Simulation summary

formula  symmetry  functional  electronic density of states near the Fermi level (within about 0.4 eV) [states/eV per atom]  spin polarization P close to the Fermi level [%]  maximum atom-resolved spin moment [Bohr magnetons]
trigonal Co5Ag6Al  P3m1  DFT (PBE)  0.785  -61.87  1.834